## ruthenium replacing aluminum at a Σ9 (221)/[1-10] symmetrical tilt grain boundary in NiAl with the CsCl structure, boundary loaded with 1.35 solute atoms per nm²
r2SCAN results
remark: a lower structure may exist
nearest-neighbor Ru-Al distance (shortest): 2.51 angstrom
nearest-neighbor Ru-Ni distance (shortest): 2.56 angstrom
net atomic charge of the Ru solute from Bader analysis: -1.70 e
grain boundary expansion relative to the clean boundary, measured along the boundary normal: -0.04 angstrom

## Ru substituting for Cu at the (211) twin boundary of θ-CuAl2, boundary loaded with 2.71 solute atoms per nm²
r2SCAN results
remark: may include another fault beside the boundary
nearest-neighbor Ru-Al distance (shortest): 2.46 angstrom
nearest-neighbor Ru-Cu distance (shortest): 2.53 angstrom
grain boundary expansion relative to the clean boundary, measured along the boundary normal: 0.05 angstrom